r²SCAN gives Cu₂ZnO₄ (space group R3m, rhombohedral) (at 600 K) a cubic-to-harmonic force ratio in percent at classical thermal displacements of 27, a percentage contribution of four-phonon processes to the scattering of heat-carrying phonons of 9 and a percentage of κ_lat carried by phonon coherences of 8.
r²SCAN gives IrSbP (space group P2₁/c, monoclinic) (at 600 K) a cubic-to-harmonic force ratio in percent at classical thermal displacements of 17, a percentage contribution of four-phonon processes to the scattering of heat-carrying phonons of 5 and a percentage of κ_lat carried by phonon coherences of 1.
r²SCAN predicts that cubic spinel zinc germanate (at 600 K) has a cubic-to-harmonic force ratio in percent at classical thermal displacements of 23, a percentage contribution of four-phonon processes to the scattering of heat-carrying phonons of 15 and a percentage of κ_lat carried by phonon coherences of 13.
r²SCAN+U predicts that Mg6CoMnO8 (space group P4/mmm) (at 600 K) has a cubic-to-harmonic force ratio in percent at classical thermal displacements of 20 and a percentage contribution of four-phonon processes to the scattering of heat-carrying phonons of 11.
r²SCAN gives Ru(TeO3)2 (space group P21/c) (at 600 K) a cubic-to-harmonic force ratio in percent at classical thermal displacements of 22, a percentage contribution of four-phonon processes to the scattering of heat-carrying phonons of 25 and a percentage of κ_lat carried by phonon coherences of 16.
r²SCAN predicts that SrGeOS (space group Pbcm) (at 600 K) has a cubic-to-harmonic force ratio in percent at classical thermal displacements of 26, a percentage contribution of four-phonon processes to the scattering of heat-carrying phonons of 11 and a percentage of κ_lat carried by phonon coherences of 9.
r²SCAN+U predicts that CoFeTa4O12 (space group Cmmm) (at 600 K) has a cubic-to-harmonic force ratio in percent at classical thermal displacements of 20, a percentage contribution of four-phonon processes to the scattering of heat-carrying phonons of 21 and a percentage of κ_lat carried by phonon coherences of 27.
r²SCAN gives Ba₂La₄CuPtO₁₀ (space group Cmmm, orthorhombic) (at 300 K) a cubic-to-harmonic force ratio in percent at classical thermal displacements of 15, a percentage contribution of four-phonon processes to the scattering of heat-carrying phonons of 11 and a percentage of κ_lat carried by phonon coherences of 20.